{"compound": "the aqueous cleavage of the Si-O bond of Si(OH)3-OAl(OH)3⁻ (a cluster model of a silicate of Al) by OH⁻", "system": "3 further explicit waters, etchant at 1 mol/L, associative path", "method": "PBE0-D3(BJ)/SMD//B3LYP-D4", "remark": "this method missed its lab check; the change with temperature is unreliable; continuum solvation is poor at so high a charge; the metal has fewer neighbors than in many solids, so may react far more easily than its film; the metal may hold too few waters; forms with a further bridge, which can be much lower, were left out", "base-10 logarithm of the per-bond Eyring rate in s⁻¹ at 80 °C and an etchant concentration of 1 mol L⁻¹": -0.2}
{"compound": "YAl3N4", "space_group": "Cm", "system": "Au-for-Y substitution, alloy with an ordered atomic arrangement", "method": "HSE06", "highest stable charge q [e]": 2, "lowest thermodynamically stable charge state [e]": -2}
{"compound": "amorphous Ga-Zn-O with Ga:Zn = 1:2", "system": "Zn atom (bonded to 4 O; 3.65 Å from the defect) at interstitial H (charge -1; as a hydroxyl; nearest metals Zn at 2.4 Å, Zn at 2.4 Å, Zn at 2.7 Å, Zn at 2.9 Å and Ga at 3.3 Å)", "method": "r²SCAN", "remark": "such values missed their lab check; a learned potential made the glass; metals trap two of the electrons, and in HSE06 such forms are almost never as stable as charge +1; includes a lasting rearrangement of the glass", "⁶⁷Zn quadrupole coupling constant (C_Q) [MHz]": -8.6, "asymmetry η_Q of the quadrupole coupling tensor": 0.36}
{"compound": "the reaction Zr(C2H5)Cp2Cl* → ZrCp2Cl* + C2H5* on Al-terminated D023-ZrAl3(110)", "method": "harmonic transition-state theory on r2SCAN+rVV10//rev-vdW-DF2", "remark": "the same calculation in rev-vdW-DF2 missed its lab check on barriers", "log10 of the forward rate coefficient in s⁻¹ at 200 °C": 8.7, "log10 of the forward rate coefficient in s⁻¹ at 300 °C": 9.3, "log10 of the forward rate coefficient in s⁻¹ at 400 °C": 9.7, "log10 k_b (s⁻¹ per site, unit coverages) at 300 °C": 3.2}
{"compound": "aqueous-phase scission of the aluminum–antimony bond in AlCl2(H2O)-SbH2 (a molecular model for AlSb) by HBr", "system": "3 extra explicit H2O, [preassociated etchant] = 1 M, direct route, no adduct", "method": "PBE0-D3(BJ)/SMD//B3LYP-D4", "remark": "this method missed its lab check; the change with temperature is unreliable; the metal has fewer neighbors than in many solids, so may react far more easily than its film; the metal may hold too few waters; ωB97M-V's barriers on metals are below measured ones", "log10 of the Eyring rate constant per bond (s⁻¹) at 80 °C and 1 M preassociated etchant": 5.5}
{"compound": "HOCl + SiH2(OH)(GeH3) reaction yielding HCl + SiH2(OH)(OGeH3) in water", "system": "solutes in molecular (undissociated) form, 1 M in pure water, implicit solvation only", "method": "ωB97M-V/C-PCM//B3LYP-D4", "remark": "checked against only a few measurements", "reaction Gibbs energy Δ_rG at 25 °C [kJ/mol]": -376.6}
{"compound": "gas-phase protolysis Ni(Me-amd)2 + HI → Ni(Me-amd)I + HMe-amd", "system": "HMe-amd: N,N'-dimethylacetamidine, Me-amd: N,N'-dimethylacetamidinate", "method": "collision theory for hard spheres 5 Å across", "remark": "not checked against measurements; no saddle was found, and the real rate may be far lower; needs a change of spin, so may be far slower", "log10 of the upper-bound rate coefficient in cm³/(molecule·s) at the high-pressure limit (HPL) for the triplet route at 100 °C": -9.6, "log10 of the upper-bound rate coefficient in cm³/(molecule·s) at the high-pressure limit (HPL) for the triplet route at 200 °C": -9.6, "log10 of the upper-bound rate coefficient in cm³/(molecule·s) at the high-pressure limit (HPL) for the triplet route at 300 °C": -9.5, "log10 of the upper-bound rate coefficient in cm³/(molecule·s) at the high-pressure limit (HPL) for the triplet route at 400 °C": -9.5}
{"compound": "amorphous SiO2 with 4.1 F per nm²", "system": "C atom (bonded to N and 3 C; one of 2 alike) of intact adsorbed Mo(NtBu)2(NMe2)2, coverage 0.69 per nm²", "method": "HSE06 ΔSCF on r2SCAN+rVV10 geometries", "remark": "its lab check passed, but had no case like this; one small patch, and a learned potential made the glass; the surface is metastable, as it has a lower form", "C 1s BE (vs. E_vac of the adsorbate-free surface, one-point calibration to experiment) [eV]": 291.89}
{"compound": "aqueous-phase scission of the gallium–oxygen bond in Ga(OH)2(H2O)-OGa(OH)2(H2O) (a molecular model for Ga2O3) by HBr", "system": "route starting with metal binding of the new group, in 1 M pre-associated etchant with 3 extra explicit solvent waters", "method": "r2SCAN-D4/SMD//B3LYP-D4", "remark": "this method missed its lab check; includes the metal's uptake of water; the metal may hold too few waters; forms with a further bridge, which can be much lower, were left out", "reactant-complex free energy at 25 °C, referenced to the free reactants [kJ/mol]": -40.4, "ΔG‡(TS1) vs. separated reactants (Ga–Br formation + H transfer, 25 °C) [kJ/mol]": -32.0}
{"compound": "amorphous indium gallium zinc oxide with an atomic ratio of In:Ga:Zn = 1:4:1", "system": "O atom (bonded to 2 Ga and 1 Zn; 3.74 Å from the defect) at interstitial H (charge -1; as a hydroxyl; nearest metals Ga at 2.4 Å, Zn at 2.5 Å, Ga at 2.8 Å, In at 2.8 Å and Zn at 3.0 Å)", "method": "r²SCAN", "remark": "not checked against measurements; a learned potential made the glass; metals trap two of the electrons, and in HSE06 such forms are almost never as stable as charge +1; without the cell's charged background, about 0.2 eV higher per unit of positive charge; with the core hole its sign may differ", "O 1s binding energy shift in the initial-state approximation, relative to the O mean in the pristine film [eV]": -0.18, "change in the atom's initial-state O 1s binding energy on introducing the defect [eV]": 0.00}
{"compound": "amorphous Al2O3 bearing 7.2 OH groups per square nanometer", "system": "C atom (in a molecule with no bond to the surface; bonded to O and Ru; one of 3 alike) of intact adsorbed tricarbonyl(1,3-cyclohexadiene)ruthenium, adsorbate coverage of 0.90 per nm²", "method": "HSE06 ΔSCF on r2SCAN+rVV10 geometries", "remark": "not checked against measurements; one small patch, and a learned potential made the glass; the surface is metastable, as it has a lower form", "core-level C 1s binding-energy shift (relative to C bonded to O and Ru in gaseous Ru(chd)(CO)3) [eV]": -0.22}
{"compound": "the reactant complex of the gas-phase protolysis Ti(CH3)Cl3 + HN(CH3)2 → Ti(N(CH3)2)(CH3)Cl2 + HCl", "system": "singlet", "method": "PBE0-D3(BJ)//ωB97X-D3(BJ)", "remark": "not checked against measurements", "H − H(separated reactants) at 298 K [kJ/mol]": -70.5}
{"compound": "adsorbate-free Rh(111)", "system": "adsorbed product of the step NH2* → NH* + H* (earlier: NH2 is adsorbed alone), adsorbate coverage of 1.01 per nm²", "method": "r2SCAN on r2SCAN+rVV10 geometries", "remark": "the product may have lower forms", "post-adsorption work function φ [eV]": 4.86}
{"compound": "N at the coincidence interface of Cu(111) with N-terminated wurtzite AlN(000-1)", "system": "one impurity atom per 0.72 nm², near-coincidence match of 13:9 surface cells, in-plane rotation 13.9°, misfit accommodated by straining AlN -2.2% and -2.2%", "method": "r²SCAN", "remark": "not checked against measurements; an idealized interface, with no sites tried inside the AlN; the cell's two interfaces act on each other across the thin layer; the fracture surfaces are metastable; the conductor would break within itself first; includes a transfer of charge that parted faces wouldn't have", "free-surface segregation energy (interstitial, bulk Cu reference, solute on the AlN fracture face, negative = binding) [eV]": -1.92}
{"compound": "amorphous indium gallium zinc oxide with an atomic ratio of In:Ga:Zn = 1:2:1", "system": "Zn atom (bonded to 5 O; to 6 O without the defect; 2.65 Å from the defect) at an O vacancy (charge +2; the missing O was bonded to 2 Ga and 1 Zn; nearest metals Ga at 2.5 Å, Zn at 2.7 Å, Ga at 2.7 Å, Ga at 2.9 Å and Ga at 3.1 Å)", "method": "r²SCAN", "remark": "not checked against measurements; a learned potential made the glass; without the cell's charged background, about 0.2 eV higher per unit of positive charge; with the core hole its sign may differ", "Zn 1s binding energy shift in the initial-state approximation, relative to the Zn mean in the pristine film [eV]": 0.33, "change in the atom's initial-state Zn 1s binding energy on introducing the defect [eV]": 0.31}
{"compound": "amorphous Ru70Ta30 with one Ru atom replaced by B", "system": "site average", "method": "PBEsol on r2SCAN geometries", "remark": "the same calculation in r2SCAN missed its lab check; a learned potential made the glass; some hops differ from the host atom's; sites were chosen for an easy hop of the host's atom", "activation energy of the vacancy hop relative to that of Ru itself (difference in barriers minus vacancy binding) [eV]": -0.36}